Task: estimate the DFT-r2SCAN result for Sr$_{2}$PdCu$_{3}$Ge$_{4}$ (P-4m2).
Answer: plasma frequency ω$_{p}$ 5.22 eV, v$_{F}$,rms 6.85 ×10⁵ m/s, product of resistivity and mean free path 13.2 ×10⁻¹⁶ Ω m², plasma frequency along the direction where it is lowest 3.25 eV, plasma frequency along the direction where it is highest 5.97 eV and ρ × λ (best axis) 10.4 ×10⁻¹⁶ Ω m²